crystal; symmetry; system; functional; remark; surface formation energy [J/m2]
Mo2Ru4CuAl; R-3m; (11-20) surface, 8.5 Å film; DFT-PBEsol; -; 2.77
tetragonal Ag₂BaSn₂(100); I4/mmm; 9.6 Å film; r²SCAN+SOC; -; 0.74
tetragonal ordered Mg₀.₄Zn₀.₆Se(100); I4̄m2; 8.1 Å film; WC; doubtful: it includes the strain energy of another functional's geometry; 0.50
monoclinic BiS₃Sc(100); P2₁/m; 6.1 Å film; DFT-HSE06; -; 0.36